Computed values

Task: estimate the r²SCAN result for CaO₁₀Rb₂Si₄ (P1̄).
Answer: mean Bader charge on rubidium atoms 0.89 e, mean Bader charge on calcium atoms 1.63 e, mean Bader charge on silicon atoms 3.33 e and mean Bader charge on oxygen atoms -1.67 e